HSE gives KPd2P2 (space group I4/mmm) a calculated energy band gap of 0.00 eV.

HSE predicts that LuIn₃GaN₅ (space group R3m, #160) has a calculated energy band gap of 1.23 eV.